DFT results

At the Hartree-Fock level, Ba2MgS2I2 (space group I4/mmm, No. 139) shows an atomic volume of 36 Å³ per atom. At the PBEsol level, ordered Zr4NiAl0.5Ga0.5 (space group P422, No. 89) shows a mean density of states in a window of roughly ±0.4 eV centred on E_F of 1.254 states/eV per atom, a highest Γ-point phonon frequency of the simulation cell of 342.6 cm⁻¹ and an alloy formation enthalpy from the P4/mcc parent compounds Zr4NiAl and Zr4NiGa of -1.874 meV atom⁻¹. At the BEEF-vdW level, LaRuNiGa2 (space group P4/nmm, No. 129) shows a mean density of states in a window of roughly ±0.4 eV centred on E_F of 0.692 states/eV per atom. At the PBEsol level, a (100) slab of Rb2NbO3F (space group I4mm, No. 107) (4.0 Å thick film) shows a surface energy σ of 0.4 J/m^2. At the r2SCAN level, a (010) slab of SrMg2O3 (space group Immm, No. 71) (4.1 Å thick film) shows an IP of 5.1 eV. According to PET-OMat-S (machine-learned potential), ordered YAgZr0.5Ti0.5S4 (space group C2/m, No. 12) has a formation energy per atom of -1.4 eV/atom. According to HSE06, Ru on the Te site (Ru_Te) in α-tellurium dioxide (1 out of 8) has a computed widest DOS gap near the Fermi level E_F of 1.772 eV, a computed energy separation between the highest filled and lowest empty states of 1.772 eV and a total spin moment m_s of the cell of 2 Bohr magnetons. Measurements on undoped TeO2 (α, P41212) find an optical gap of 3.75 eV. At the PBEsol level, YLuH2O2S2 (space group Pm, No. 6) shows an aggregate compressional wave velocity V_P of 4.849 km/s, a transverse wave speed c_T in a polycrystalline solid of 2.538 km/s and a Debye temperature from elastic constants of 345.6 K. According to HSE06, a (101) film of NiAu2Zn3 (about 9 Å thick (on the ordered crystal's own axes), with Pt for the outermost Au) has a computed energy gap of 0.0 eV. At the HSEsol level, a (100) slab of ordered In0.2Al0.8As0.6Sb0.4 (space group C2, No. 5) (4.7 Å thick film) shows an electron affinity of 4.7 eV. According to r2SCAN, a (11-20) slab of Ru2CoAl3 (space group P-3m1, No. 164) (10.4 Å thick film) (remark: doubtful) has a mean nearest-neighbour distance of 2.514 Å, a height difference between the highest and lowest nuclei in the film of 8.403 Å and a shortest interatomic distance of 2.481 Å. According to PBEsol+DMFT, neutral interstitial O (O_i) in HFeO2 (space group P1, No. 1) (32-atom host supercell) has a long-time d-shell moment in the paramagnet (maximum over sites) of 4.721 Bohr magnetons and a max. d-shell μ_inst of 4.746 Bohr magnetons. At the HSE06 level, Y4Ni3RuGa (space group Cm, No. 8) (remark: doubtful: it includes the strain energy of another functional's geometry) shows an alloy formation enthalpy from the C2/m parent compounds Y4Ni4Ga and Y4Ru4Ga of -17.91 meV atom⁻¹. At the PET-MAD-S 1.6 (machine-learned potential) level, a (10-10) slab of Ti2NbRu6Al3 (space group P-3m1, No. 164) (3.7 Å thick film) shows a surface energy σ of 3.0 J/m^2. At the r2SCAN+rVV10 level, Mg on the Zn site (Mg_Zn) (next to 3 Pd) in Ba4PdCuZn2 (space group P-6m2, No. 187) (1 out of 8) shows a substitution energy of 0.5 eV. According to r2SCAN, Rh2CoSe6 (space group C2/m, No. 12) has a shortest interatomic distance of 2.374 Å. According to vdW-DF3-opt1, a (001) slab of bismuth oxysulfide (space group Pnnm, No. 58) (9.5 Å thick film) has an electron affinity of 4.4 eV. At the HSE06 level, Cu2ZnGa2Se2S3 (space group Cm, No. 8) shows an E_onset (α = 10 μm⁻¹) of 2.848 eV, a reflectance at 589 nm of 23.63 %, a refractive index at 589 nm of 2.882, a 589 nm extinction coefficient of 0.158, a refractive index at 193 nm of 2.690 and a 193 nm extinction coefficient of 1.523. At the LDA level, neutral interstitial Ca (Ca_i) in Ca2Ag5Zn2 (space group P4/mmm, No. 123) (36-atom supercell, referenced to the pure elements) (remark: doubtful: it includes the strain energy of another functional's geometry) shows an E_f of 0.0 eV. At the r2SCAN level, FeCo2Ni2 (space group I4mm, No. 107) shows a length of lattice vector a of 2.475 Å and a length of lattice vector c of 17.71 Å. At the HSE06 level, O on the P site (O_P) in SrPdP (space group I41md, No. 109) (1 out of 10) shows a substitution energy of -0.1 eV. At the PBEsol level, Au on the Cu site (Au_Cu) in Y5CuTe4 (space group I4/m, No. 87) (1 out of 4) shows a substitution energy of -1.4 eV. At the LDA level, the (010) surface of ScAgF4 (space group P21/c) (5.2 Å film) shows an IP of 7.1 eV. According to TM, a (100) film of SrMg2PtGa (slab thickness of about 9 Å) has a mean density of states in a window of roughly ±0.2 eV centred on E_F of 0.554 states/eV per atom. According to PBEsol, Ni on the Ir site (Ni_Ir) in Nb3Ir (space group Pm-3n, No. 223) (1 out of 8) has a substitution energy of 1.5 eV. At the HSE06 level, the (001) surface of EuCoO3 (space group Pnma) (10.5 Å film) shows an IP of 6.7 eV. At the HSE06 level, Cs3PtO4 (space group I4/mmm, No. 139) shows a computed energy gap of 0.0 eV. At the optB88-vdW level, Co on the Zn site (Co_Zn) (site 1 of 2) in Zn3Ta2O8 (space group C2/c, No. 15) (1 out of 6) shows a total spin moment m_s of the cell of 3 Bohr magnetons and a highest spin moment of any atom of 2.517 Bohr magnetons. At the r2SCAN level, the (110) surface of ScZrRu2 (space group Fm-3m) (4.5 Å film) shows a mean density of states in a window of roughly ±0.2 eV centred on E_F of 1.095 states/eV per atom. At the HSE06 level, W on the Mo site (W_Mo) (site 3 of 3) in Mo3Rh5 (space group Amm2, No. 38) (1 out of 12) shows a mean density of states in a window of roughly ±0.4 eV centred on E_F of 0.545 states/eV per atom. At the HSE06 level, Zr2V3Pt (space group P63/mmc, No. 194) shows a mean density of states in a window of roughly ±0.4 eV centred on E_F of 0.592 states/eV per atom. According to PBEsol, Y on the Nb site (Y_Nb) in alpha-NbPd3 (1 out of 9) has a mean density of states in a window of roughly ±0.4 eV centred on E_F of 0.476 states/eV per atom.